First-principles data

| Compound | Symmetry | System | Theory | Result |
|---|---|---|---|---|
| cubic Sr$_3$InO | Pm$\bar{3}$m, #221 | ε$_{biax}$ = +1% in the (001) plane | HSE03 | mean density of states in a window of roughly ±0.2 eV centred on E$_F$ 0.732 states/eV per atom; strain energy 0.528 meV per atom; mean in-plane stress (negative in compression) 0.304 GPa |
| tetragonal Ti$_4$MoPd$_3$ | P4/mmm, #123 | - | LDA | mean density of states in a window of roughly ±0.2 eV centred on E$_F$ 1.226 states/eV per atom |
| CuAl5 | P-3m1 | - | r2SCAN+SOC | mean density of states in a window of roughly ±0.2 eV centred on E$_F$ 0.389 states/eV per atom |
| cubic ZrNbV$_4$ | F$\bar{4}$3m, #216 | +1% [111] uniaxial strain | optB88-vdW | mean density of states in a window of roughly ±0.2 eV centred on E$_F$ 1.715 states/eV per atom; strain energy 0.193 meV per atom; applied uniaxial stress (σ > 0 for tension) 0.409 GPa |
| orthorhombic IrCuAl$_2$ | Cmme, #67 | - | GGA-PBEsol | mean density of states in a window of roughly ±0.2 eV centred on E$_F$ 0.082 states/eV per atom |
| orthorhombic Nb$_3$MoRu$_2$ | Cmmm, #65 | - | GGA-PBEsol | mean density of states in a window of roughly ±0.2 eV centred on E$_F$ 0.756 states/eV per atom; Voigt–Reuss–Hill shear modulus 91.62 GPa; aggregate Young's modulus Y (VRH) 245.0 GPa; Voigt-Reuss-Hill Poisson ratio ν$_{VRH}$ 0.337; speed of sound (longitudinal, polycrystalline) 6.054 km/s; polycrystalline shear wave velocity 3.002 km/s |
| tetragonal Au$_2$PdZn | P4/mmm, #123 | - | LDA | mean density of states in a window of roughly ±0.2 eV centred on E$_F$ 0.309 states/eV per atom |
| tetragonal RuRh$_3$Pt$_4$ | P4/mmm, #123 | - | r²SCAN | mean density of states in a window of roughly ±0.2 eV centred on E$_F$ 1.170 states/eV per atom |
| α-Ti | P6$_3$/mmc, #194 | under +3.6% shear between [0001] and [11$\bar{2}$0] | BEEF-vdW | mean density of states in a window of roughly ±0.2 eV centred on E$_F$ 1.181 states/eV per atom; mean Fermi velocity ⟨v$_F$⟩ 2.569 10⁵ m/s; strain energy 3.391 meV per atom; tangential stress 1.616 GPa |
| hexagonal ZrPtGa | P6$_3$/mmc, #194 | -0.75% [11$\bar{2}$0] uniaxial strain | GGA-PBEsol | mean density of states in a window of roughly ±0.2 eV centred on E$_F$ 0.561 states/eV per atom; strain energy 0.573 meV per atom; applied uniaxial stress (σ > 0 for tension) -1.699 GPa |
| tetragonal TaV$_2$Mo$_5$ | I4/mmm, #139 | - | LDA (VWN) | mean density of states in a window of roughly ±0.2 eV centred on E$_F$ 0.560 states/eV per atom |
| tetragonal Mo$_2$IrRh | P4/mmm, #123 | ε$_{biax}$ = +2.4% in the (001) plane | GGA-PBEsol | mean density of states in a window of roughly ±0.2 eV centred on E$_F$ 0.526 states/eV per atom; mean Fermi velocity ⟨v$_F$⟩ 6.744 10⁵ m/s; strain energy 26.83 meV per atom; mean in-plane stress (negative in compression) 12.40 GPa |
| rhombohedral AuGaSSe | R3m, #160 | - | optB88-vdW | mean density of states in a window of roughly ±0.2 eV centred on E$_F$ 0.486 states/eV per atom |
| tetragonal Ti$_2$AgIn | P4/mmm, #123 | - | HSE | mean density of states in a window of roughly ±0.2 eV centred on E$_F$ 0.451 states/eV per atom; spin polarisation near the Fermi level 19.51 %; highest spin magnetic moment among all atomic sites 0.911 μB |
| hexagonal TiNbSiC | P$\bar{6}$m2, #187 | - | HSE | mean density of states in a window of roughly ±0.2 eV centred on E$_F$ 0.441 states/eV per atom |
| LaMgPtGe2 | I-4m2 | on the lattice of SrMgPtGe2 | optB88-vdW | mean density of states in a window of roughly ±0.2 eV centred on E$_F$ 0.282 states/eV per atom |